Simulation summary

When a surface O atom (bonded to H and 2 Zn; donating an H bond to O; 0.2 Å above the adsorbate-free surface's top heavy atom; one of 2 alike) beside the adsorbed product of the step O-InMe(dmp)* + H2O → O-In(OH)(dmp)* + CH4 (earlier: InMe2(dmp) binds at O-H and loses Me as CH4; dmp = 3-dimethylaminopropyl) on hydroxylated (0001) surface of wurtzite ZnO with 5.6 bridging OH groups per nm² (coverage = 0.92/nm2) is calculated with r2SCAN ΔSCF on r2SCAN+rVV10 geometries (remark: its lab check passed, but had no case like this; the slab has an unscreened polarization field; the product may have lower forms), the final-state (screening) part of the O 1s shift (relative to the substrate's own line) is 0.90 eV.

We ran PBEsol ΔSCF on HSE06 geometries on an O atom (bonded to 3 Si at 1.76 to 1.79 Å; 4.5 Å from the defect's centre; 5.4 Å into the amorphous SiO2 from the interface at the Si face (0001) of 4H-SiC) at an O vacancy (charge +2; 2.3 Å into the amorphous SiO2 from the interface at the C face (000-1) of 4H-SiC) in a stack of nitrided SiO2 on the polar faces of 4H-SiC (remark: atoms' shifts narrowly missed their lab check; one small model of the interface) and found that its final-state (screening) part of the O 1s shift (relative to the same atom without the defect) is -0.41 eV.